DFT results

Crystal, Space group, System, Functional, Remark, Result
6H-silicon carbide, -, "Au_Si center (site 3 of 3), site fraction 1/24", r2SCAN meta-GGA, -, "length of lattice vector a 3.090 Å; cell length c 15.26 Å; doped-site bond distance d_avg, averaged over the 4 nearest neighbours 2.131 Å; per-atom volume change ΔV/V_0 1.791 %"
In3Ga2Al3As8, "Cm, monoclinic", -, r2SCAN meta-GGA, -, length of lattice vector a 13.70 Å; b 4.126 Å; cell length c 14.29 Å
Mn3GaN (manganese gallium nitride), "R-3m, rhombohedral", -, DFT (PBEsol), -, length of lattice vector a 5.265 Å; cell length c 6.447 Å
Hf2N2O, "P2_1/m, monoclinic", -, r2SCAN meta-GGA, -, length of lattice vector a 4.255 Å; b 3.427 Å; cell length c 8.663 Å
CdZn4Se4Te, "I-4m2, tetragonal", -, r2SCAN meta-GGA, -, length of lattice vector a 4.134 Å; cell length c 29.28 Å; ρ 5.425 g/cm3; average nearest-neighbour interatomic distance 2.504 Å; minimum nearest-neighbour distance 2.470 Å
HfSn4Se10, "P-3m1, trigonal", "Bi_Sn center (site 1 of 2), 25% Bi doping", r2SCAN+D3(BJ), -, "length of lattice vector a 3.830 Å; cell length c 31.22 Å; doped-site bond distance d_avg, averaged over the 6 nearest neighbours 2.839 Å; per-atom volume change ΔV/V_0 1.413 %"
Ba2Sr2Zn, "I4/mmm, tetragonal", -, r2SCAN meta-GGA, -, length of lattice vector a 4.195 Å; cell length c 27.77 Å
SrInP, "Pnma, orthorhombic", -, r2SCAN meta-GGA, -, length of lattice vector a 7.487 Å; b 4.800 Å; cell length c 9.271 Å; ρ 4.653 g/cm3; average nearest-neighbour interatomic distance 2.757 Å; minimum nearest-neighbour distance 2.585 Å
rock-salt lead selenide, "Fm-3m, cubic", "Ru_Pb center, site fraction 1/16", r2SCAN meta-GGA, -, "length of lattice vector a 6.133 Å; doped-site bond distance d_avg, averaged over the 6 nearest neighbours 2.663 Å; per-atom volume change ΔV/V_0 -2.163 %"
Y2Pt4Ga3Si, P-4m2, "In substituting for Si, 1 in 4", r2SCAN meta-GGA, -, "length of lattice vector a 4.150 Å; cell length c 10.58 Å; doped-site bond distance d_avg, averaged over the 4 nearest neighbours 2.675 Å; per-atom volume change ΔV/V_0 1.338 %"
NbTe5, "Cmcm, orthorhombic", "Sb_Nb center, site fraction 1/6", r2SCAN+D3(BJ), -, "length of lattice vector a 3.919 Å; b 14.44 Å; cell length c 13.85 Å; doped-site bond distance d_avg, averaged over the 8 nearest neighbours 3.097 Å; per-atom volume change ΔV/V_0 2.802 %"
CdZn7Te8, "Cm, monoclinic", "In_Zn center (site 6 of 7), site fraction 1/21", r2SCAN meta-GGA, -, "length of lattice vector a 7.599 Å; b 4.387 Å; cell length c 28.78 Å; doped-site bond distance d_avg, averaged over the 4 nearest neighbours 2.898 Å; per-atom volume change ΔV/V_0 1.753 %"
TiBi4, C2/c, "Hf substituting for Ti, 1 in 6", DFT (PBEsol), -, "length of lattice vector a 9.246 Å; b 13.43 Å; cell length c 5.804 Å; doped-site bond distance d_avg, averaged over the 10 nearest neighbours 3.003 Å; per-atom volume change ΔV/V_0 0.836 %"
Zr3AlN, Cmcm, "Pb substituting for Zr (14-fold site), 8.33% Pb", r2SCAN meta-GGA, -, "length of lattice vector a 3.292 Å; b 11.65 Å; cell length c 9.220 Å; doped-site bond distance d_avg, averaged over the 2 nearest neighbours 2.593 Å; per-atom volume change ΔV/V_0 1.059 %"
rock-salt strontium oxide, "Fm-3m, cubic", "Ag_Sr center, site fraction 1/16", r2SCAN meta-GGA, -, "length of lattice vector a 5.144 Å; doped-site bond distance d_avg, averaged over the 6 nearest neighbours 2.594 Å; per-atom volume change ΔV/V_0 -1.461 %"
Li2CuRhO4, "P2/m, monoclinic", "Al_Cu center, site fraction 1/4", r2SCAN meta-GGA, -, "length of lattice vector a 5.251 Å; b 2.844 Å; cell length c 5.337 Å; doped-site bond distance d_avg, averaged over the 4 nearest neighbours 1.912 Å; per-atom volume change ΔV/V_0 -2.333 %"
ZnO2 (zinc peroxide), "Pa-3, cubic", "As_O center, site fraction 1/32", r2SCAN meta-GGA, -, length of lattice vector a 4.929 Å; mean dopant–nearest-neighbour distance 1.801 Å; per-atom volume change ΔV/V_0 3.505 %
Se2S, "C2, monoclinic", "Te_S center, site fraction 1/18", r2SCAN+D3(BJ), -, "length of lattice vector a 7.384 Å; b 4.504 Å; cell length c 4.826 Å; doped-site bond distance d_avg, averaged over the 2 nearest neighbours 2.557 Å; per-atom volume change ΔV/V_0 1.174 %"
Hg2Mg2SSe3, "Cm, monoclinic", -, HSE06 hybrid DFT, -, length of lattice vector a 7.372 Å; b 4.255 Å; cell length c 13.78 Å; ρ 5.523 g/cm3; average nearest-neighbour interatomic distance 2.566 Å; average nearest-neighbor distance around Hg (CN = 4) 2.632 Å
CaCu4Zn4, -, "(101) film, about 11 Å thick (on the ordered crystal's own axes)", DFT (PBEsol), -, length of lattice vector a 6.179 Å; b 6.179 Å; average nearest-neighbour interatomic distance 2.457 Å; geometric thickness (center to center of the outermost atoms) 10.07 Å
Ca5Zn3, "Fmmm, orthorhombic", -, r2SCAN meta-GGA, -, length of lattice vector a 10.98 Å; b 10.98 Å; cell length c 15.63 Å
LaZnPO, R-3m, "Mg substituting for Zn, 1 in 8", DFT (PBEsol), -, "length of lattice vector a 4.013 Å; cell length c 31.15 Å; doped-site bond distance d_avg, averaged over the 4 nearest neighbours 2.500 Å; per-atom volume change ΔV/V_0 0.958 %"
Al2AsSb, "Pm, monoclinic", "Cd_Al center (site 5 of 6), 8.33% Cd doping", r2SCAN meta-GGA, -, "length of lattice vector a 7.250 Å; b 4.181 Å; cell length c 10.42 Å; doped-site bond distance d_avg, averaged over the 4 nearest neighbours 2.732 Å; per-atom volume change ΔV/V_0 0.856 %"
TeSeF, "P-1, triclinic", "As_Se center, site fraction 1/12", rVV10, -, "length of lattice vector a 3.760 Å; b 6.051 Å; cell length c 6.968 Å; doped-site bond distance d_avg, averaged over the 2 nearest neighbours 2.694 Å; per-atom volume change ΔV/V_0 0.238 %"
ZrPt5As, "P4/mmm, tetragonal", "Ga_As center, site fraction 1/4", r2SCAN meta-GGA, -, "length of lattice vector a 4.034 Å; cell length c 7.118 Å; doped-site bond distance d_avg, averaged over the 8 nearest neighbours 2.557 Å; per-atom volume change ΔV/V_0 -0.579 %"
ZrIr5, "P2/m, monoclinic", -, r2SCAN meta-GGA, -, length of lattice vector a 3.914 Å; b 3.905 Å; cell length c 6.248 Å; ρ 19.27 g/cm3; average nearest-neighbour interatomic distance 2.725 Å; average nearest-neighbor distance around Zr (CN = 12) 2.794 Å
Pt3S2Se2Te2, "P3m1, trigonal", "N_S center (site 2 of 2), site fraction 1/8", r2SCAN+D3(BJ), -, "length of lattice vector a 3.770 Å; cell length c 15.17 Å; doped-site bond distance d_avg, averaged over the 3 nearest neighbours 2.274 Å; per-atom volume change ΔV/V_0 -2.167 %"
In5Ga3As8, "R3, rhombohedral", "Hg_Ga center, site fraction 1/6", r2SCAN meta-GGA, -, "length of lattice vector a 10.31 Å; cell length c 12.63 Å; doped-site bond distance d_avg, averaged over the 4 nearest neighbours 2.701 Å; per-atom volume change ΔV/V_0 0.839 %"
AgCoF4, "Cmmm, orthorhombic", "Zn_Co center, site fraction 1/4", r2SCAN meta-GGA, not the ground state, "length of lattice vector a 7.138 Å; b 7.332 Å; cell length c 3.128 Å; doped-site bond distance d_avg, averaged over the 6 nearest neighbours 2.050 Å; per-atom volume change ΔV/V_0 -0.680 %"
BaSbAs, "P3m1, trigonal", -, r2SCAN meta-GGA, -, length of lattice vector a 4.859 Å; cell length c 4.815 Å
MoCoGa, F-43m, "Ni substituting for Co, 1 in 8", r2SCAN meta-GGA, -, "length of lattice vector a 5.587 Å; doped-site bond distance d_avg, averaged over the 8 nearest neighbours 2.435 Å; per-atom volume change ΔV/V_0 0.267 %"
WSi4C5, "R3m, rhombohedral", "P_C center (site 1 of 5), 6.67% P doping", r2SCAN meta-GGA, -, "length of lattice vector a 3.095 Å; cell length c 40.27 Å; doped-site bond distance d_avg, averaged over the 4 nearest neighbours 2.287 Å; per-atom volume change ΔV/V_0 2.639 %"